First-principles data

Calculations on 33R-SiC in #160 (-1% biaxial strain in the (11-20) plane) with PBEsol yield an out-of-plane strain normal to (11-20) of 0.377 %.
Calculations on wurtzite AlN in #186 (-0.8% biaxial strain in the (11-20) plane) with r2SCAN yield an out-of-plane strain normal to (11-20) of 0.501 %.
Calculations on wurtzite ZnTe in P63mc (+2% biaxial strain in the (11-20) plane) with HSE06 yield an out-of-plane strain normal to (11-20) of -1.311 %.
Calculations on Mg3HgSe3Te in #156 (+1.2% biaxial strain in the (11-20) plane) with HSE06 yield an out-of-plane strain normal to (11-20) of -1.153 %.
With r2SCAN, we obtain for IrLiRb2Br6 in #164 (+1.2% biaxial strain in the (11-20) plane) an out-of-plane strain normal to (11-20) of -0.448 %.
Calculations on LaYCu2S4 in P-3m1 (+0.75% biaxial strain in the (11-20) plane) with r2SCAN yield an out-of-plane strain normal to (11-20) of -0.846 %.
With r2SCAN, we obtain for In2Ga3P3As2 in R3m (+1% biaxial strain in the (11-20) plane) an out-of-plane strain normal to (11-20) of -0.569 %.
With r2SCAN, we obtain for PbSi2CGe2 in P3m1 (+3% biaxial strain in the (11-20) plane) an out-of-plane strain normal to (11-20) of -1.159 %.
With r2SCAN, we obtain for FeB in #187 (+1.5% biaxial strain in the (11-20) plane) an out-of-plane strain normal to (11-20) of -1.063 %.
With r2SCAN, we obtain for D019 Mn3Ge (-1.2% biaxial strain in the (11-20) plane) an out-of-plane strain normal to (11-20) of 0.423 %.
Calculations on Rh2Cr in #194 (+1% biaxial strain in the (11-20) plane) with r2SCAN yield an out-of-plane strain normal to (11-20) of -0.520 %.
With PBEsol, we obtain for corundum V2O3 (+2% biaxial strain in the (11-20) plane) an out-of-plane strain normal to (11-20) of -1.911 %.
With r2SCAN, we obtain for 2H-AlCuO2 in #194 (-1.2% biaxial strain in the (11-20) plane) an out-of-plane strain normal to (11-20) of 0.689 %.
With r2SCAN, we obtain for rhombohedral Bi in R-3m (+1.6% biaxial strain in the (11-20) plane) an out-of-plane strain normal to (11-20) of -1.029 %.
With r2SCAN, we obtain for Zn4CdSe4Te in #160 (+1.6% biaxial strain in the (11-20) plane) an out-of-plane strain normal to (11-20) of -1.170 %.
With r2SCAN, we obtain for BaSr2ZnSi2O8 in P-3m1 (-2.25% biaxial strain in the (11-20) plane) an out-of-plane strain normal to (11-20) of 1.821 %.
Calculations on wurtzite CdSe in #186 (+0.8% biaxial strain in the (11-20) plane) with r2SCAN yield an out-of-plane strain normal to (11-20) of -0.884 %.
Calculations on delta-Pd2Al3 in P-3m1 (+1% biaxial strain in the (11-20) plane) with r2SCAN yield an out-of-plane strain normal to (11-20) of -0.799 %.
Calculations on AlB2-type CrB2 (+2.25% biaxial strain in the (11-20) plane) with r2SCAN yield an out-of-plane strain normal to (11-20) of -0.793 %.
With HSE06, we obtain for AlGa3PAs3 in #160 (-1.2% biaxial strain in the (11-20) plane) an out-of-plane strain normal to (11-20) of 0.677 %.
Calculations on KAgF2 in P63/mmc (+3% biaxial strain in the (11-20) plane) with r2SCAN yield an out-of-plane strain normal to (11-20) of -3.925 %.
With r2SCAN, we obtain for CuNb2CS2 in #156 (-1% biaxial strain in the (11-20) plane) an out-of-plane strain normal to (11-20) of 0.807 %.
Calculations on ZrScN in #187 (+1.5% biaxial strain in the (11-20) plane) with r2SCAN yield an out-of-plane strain normal to (11-20) of -0.601 %.
With r2SCAN, we obtain for AlGa2BP4 in #160 (-0.75% biaxial strain in the (11-20) plane) an out-of-plane strain normal to (11-20) of 0.453 %.